amorphous ternary oxide containing indium and gallium in a mole ratio of 1 to 1, 13 O atoms (those within 4 Å of the defect) at an O vacancy holding one H (charge -1; as H on metal; the missing O was bonded to 2 In and 2 Ga; nearest metals Ga at 1.9 Å, In at 2.1 Å, In at 2.2 Å, Ga at 2.3 Å and Ga at 3.6 Å) / r2SCAN meta-GGA (remark: not checked against measurements; a learned potential made the glass; metals trap two of the electrons, and in HSE06 such forms are almost never as stable as charge +1; without the cell's charged background, about 0.2 eV higher per unit of positive charge) / mean O 1s binding energy shift in the initial-state approximation, relative to the same atoms without the defect: -0.02 eV
a-InGaZnO (In:Ga:Zn = 3:1:2), 15 O atoms (those within 4 Å of the defect) at an O vacancy holding one H (charge -1; as H on metal; the missing O was bonded to 1 In and 3 Zn; nearest metals Zn at 1.7 Å, Zn at 1.9 Å, In at 2.0 Å, Zn at 2.1 Å and Zn at 3.3 Å) / r2SCAN meta-GGA (remark: not checked against measurements; a learned potential made the glass; it may ionize in a larger cell; metals trap two of the electrons, and in HSE06 such forms are almost never as stable as charge +1; without the cell's charged background, about 0.2 eV higher per unit of positive charge) / mean O 1s binding energy shift in the initial-state approximation, relative to the same atoms without the defect: 0.04 eV
amorphous ternary oxide containing indium and gallium in a mole ratio of 1 to 2, 13 O atoms (those within 4 Å of the defect) at an O vacancy (charge 0; the missing O was bonded to 3 Ga; nearest metals Ga at 1.5 Å, In at 2.2 Å, Ga at 2.8 Å, Ga at 2.9 Å and Ga at 3.4 Å) / r2SCAN meta-GGA (remark: not checked against measurements; a learned potential made the glass) / mean O 1s binding energy shift in the initial-state approximation, relative to the same atoms without the defect: -0.15 eV
amorphous ternary oxide containing indium and gallium in a mole ratio of 1 to 5, 18 O atoms (those within 4 Å of the defect) at an O vacancy holding one H (charge -1; as H on metal; the missing O was bonded to 4 Ga; nearest metals Ga at 1.4 Å, Ga at 1.8 Å, Ga at 2.3 Å, Ga at 2.5 Å and Ga at 3.3 Å) / r2SCAN meta-GGA (remark: not checked against measurements; a learned potential made the glass; it may ionize in a larger cell; metals trap two of the electrons, and in HSE06 such forms are almost never as stable as charge +1; without the cell's charged background, about 0.2 eV higher per unit of positive charge) / mean O 1s binding energy shift in the initial-state approximation, relative to the same atoms without the defect: -0.18 eV
a-InGaZnO (In:Ga:Zn = 2:1:3), 10 non-hydroxyl O atoms (those within 4 Å of the defect) at interstitial H (charge +1; as a hydroxyl; nearest metals Zn at 2.3 Å, Zn at 2.5 Å, Zn at 2.5 Å, Zn at 2.6 Å and Ga at 2.8 Å) / r2SCAN meta-GGA (remark: not checked against measurements; a learned potential made the glass; without the cell's charged background, about 0.2 eV higher per unit of positive charge) / mean O 1s binding energy shift in the initial-state approximation, relative to the same atoms without the defect: 0.13 eV
amorphous ternary oxide containing gallium and zinc in a mole ratio of 1 to 1, 19 non-hydroxyl O atoms (those within 4 Å of the defect) at an O vacancy holding two H (charge +2; as one H on metal and a hydroxyl; the missing O was bonded to 2 Ga and 1 Zn; nearest metals Ga at 1.5 Å, Zn at 2.4 Å, Ga at 2.5 Å, Zn at 3.1 Å and Zn at 3.3 Å) / r2SCAN meta-GGA (remark: not checked against measurements; a learned potential made the glass; without the cell's charged background, about 0.2 eV higher per unit of positive charge) / mean O 1s binding energy shift in the initial-state approximation, relative to the same atoms without the defect: 0.25 eV
a-InGaZnO (In:Ga:Zn = 5:1:3), 14 O atoms (those within 4 Å of the defect) at an O vacancy holding one H (charge -1; as H on metal; the missing O was bonded to 2 In, 1 Ga and 1 Zn; nearest metals Ga at 1.8 Å, In at 2.1 Å, In at 2.2 Å, Zn at 2.2 Å and In at 3.5 Å) / r2SCAN meta-GGA (remark: not checked against measurements; a learned potential made the glass; it may ionize in a larger cell; metals trap two of the electrons, and in HSE06 such forms are almost never as stable as charge +1; without the cell's charged background, about 0.2 eV higher per unit of positive charge) / mean O 1s binding energy shift in the initial-state approximation, relative to the same atoms without the defect: -0.12 eV
a-InGaZnO₄ model prepared by cooling at 3 K/ps, 20 O atoms (those within 4 Å of the defect) at an O vacancy with one H 4.4 Å away (charge +1; as H on metal; the missing O was bonded to 2 Ga and 1 Zn; the metals nearest to the vacant site are Ga at 1.8 Å, Ga at 2.0 Å, Zn at 2.7 Å, Zn at 2.9 Å and Zn at 3.2 Å) / r2SCAN meta-GGA (remark: not checked against measurements; a learned potential made the glass; without the cell's charged background, about 0.2 eV higher per unit of positive charge) / mean O 1s binding energy shift in the initial-state approximation, relative to the same atoms without the defect: 0.06 eV